First-principles data

Compound & Space group & System & Method & Plasma energy of the conductivity under 0.5 eV by DMFT [eV] \\
\hline
SrGd$_{3}$Ti$_{4}$O$_{12}$ & Pm, no. 6 & double counting: following, bands: r2scan, kelvin: 600, wavelength: 5000 & r2SCAN+DMFT at 600 K with no U on the anions, paramagnetic, from the conductivity under 0.5 eV & 2.15 \\